trigonal TaV2MoCN3 (No. 156), +1.2% (0001) biaxial strain by DFT-PBE → strain perpendicular to the (0001) plane -0.488 %
tetragonal NiAg2Cu4 (No. 107) by EAM (force field) (remark: doubtful: it relaxed to a cell whose proportions differ from the given one's by over 8%) → C44 61.79 GPa
rhombohedral InGaZnO4 (IGZO) (No. 160), -3% uniaxial deformation along [0001] by DFT-PBEsol → V/N 12 Å³ per atom
tetragonal NaBiTi2O6 (bismuth sodium titanate) (No. 99) by DFT-PBE (remark: doubtful) → average electron effective mass 1.02 m0
trigonal GaAl2SbAs2 (No. 156) by PET-MAD-S 1.6 (machine-learned potential) → V/N 25 Å³ per atom
tetragonal SrTi2GeO6 (No. 123) by MACE-MPA-0 (machine-learned potential) → minimum optical phonon frequency ω_min at the Γ point (imaginary modes negative) -219.1 1/cm
cubic Ge2HfTiO6 (No. 225) by DFT-r2SCAN → heat of formation -2.2 eV atom⁻¹
trigonal CaZn2Sb2 (No. 164), under an applied pressure of 2 GPa by DFT-PBE → near-Fermi-level density of states (DOS, window half-width ≈ 0.2 eV) 0.041 states/eV per atom
tetragonal In2Al5As7 (No. 119), +1.5% (110) biaxial strain by DFT-PBEsol → V/N 25 Å³ per atom
CuPt-type Ga2AsSb by DFT-PBE → minimum optical phonon frequency ω_min at the Γ point (imaginary modes negative) 49.40 1/cm
rock-salt NaF (Fm-3m), at 4 GPa by DFT-r2SCAN → melting point 1704 K; vs experimental value: NaF (NaCl type, Fm-3m) at ambient pressure: melting point 1261 K
BeTeO4 (I-4) by DFT-PBEsol → minimum optical phonon frequency ω_min at the Γ point (imaginary modes negative) 150.6 1/cm, mean high-frequency relative permittivity 3.127, directionally averaged long-wavelength refractive index 1.768, refractive index difference ne − no 0.054
trigonal InAlPSb (No. 156), -3% (11-20) biaxial strain by PET-MAD-S 1.6 (machine-learned potential) → strain-induced change in total energy 16.31 meV atom⁻¹, average in-plane stress (tensile positive) -3.226 GPa
triclinic InGa3Al2P2As4 (No. 1), P1 chemical order, 43% hetero-pairs by DFT-PBEsol → V/N 23 Å³ per atom
SrSnSe2 (Fd-3m) by PET-MAD-S 1.6 (machine-learned potential) → G_VRH 29.06 GPa, E_Hill 72.45 GPa, largest normal-mode wavenumber at the simulation cell's Brillouin-zone center 160.7 1/cm, total energy with respect to the R-3m-ordered phase -0.062 meV atom⁻¹, ν_VRH 0.246, longitudinal wave speed cL in a polycrystal 4.096 km s⁻¹
AgNiAl2 (P-6m2) by AM05 (remark: doubtful) → near-Fermi-level density of states (DOS, window half-width ≈ 0.2 eV) 0.350 states/eV per atom
rhombohedral La2ZnVO6 (No. 148) by PBE+U → V/N 12 Å³ per atom
Lu2SbBi (R-3m) by DFT-PBEsol → heat of formation -0.9 eV atom⁻¹
hexagonal V2SbTe (No. 187), in the unit cell of Cr2SbTe by DFT-PBEsol → near-Fermi-level density of states (DOS, window half-width ≈ 0.2 eV) 1.092 states/eV per atom, mean Fermi velocity ⟨vF⟩ 2.001 10⁵ m/s, spin polarization around the Fermi energy 59.22 %, largest atomic spin magnetic moment 1.587 Bohr magnetons
trigonal Cd3S2Se (No. 156), (0001) biaxial strain, ε∥ = -3%, ε⊥ = 0 by GW (G0W0@PBE) → theoretical lowest direct band-gap energy E_dir 1.336 eV
trigonal In3GaAl2N6 (No. 156), +1.2% (11-20) biaxial strain by DFT-PBEsol → average electron effective mass 0.10 m0
hexagonal Y2LuScO6 (No. 187) by SevenNet-l3i5 (machine-learned potential) → G_VRH 64.30 GPa, E_Hill 168.2 GPa, C11 242.6 GPa, C12 128.7 GPa, C13 96.37 GPa, C33 199.9 GPa
trigonal TiV2MoN4 (No. 156), P3m1 chemical order, 9% hetero-pairs by TPSS → near-Fermi-level density of states (DOS, window half-width ≈ 0.4 eV) 0.384 states/eV per atom
cubic TaMnCoAl (No. 216), -0.75% uniaxial deformation along [110] by DFT-PBE → calculated density 10.19 g/cm3, ⟨dNN⟩ 2.564 Å, distance from cobalt to the closest atom in its first coordination shell 2.564 Å, longest Co–X distance (X = first-shell neighbor) 2.582 Å, strain averaged over the two transverse directions 0.195 %